Within r2SCAN, triclinic BaP8 (P-1) (temperature: 600 K) is found to have a lattice thermal conductivity of 1.7 W/(m K), an isotopically pure lattice thermal conductivity of 1.7 W/(m K), a lattice thermal conductivity in 100 nm grains of 1.3 W/(m K), a lattice thermal diffusivity of 0.98 mm²/s, an isochoric heat capacity of 1.76 MJ/(m³ K) and a heat capacity weighted anharmonic linewidth percent of frequency of 2.2.